## ScNb₂MoC₃H [P4/mmm]
DFT-PBEsol results
calculated density: 7.09 g/cm³
formation energy ΔE_cp relative to the most competing phases: 129 meV/atom
total DOS at the Fermi energy: 0.33 per eV per atom

## Al₁₆N₁₇Sc [Cmc2₁]
DFT-r2SCAN results
ΔE_f: -1.6 eV atom⁻¹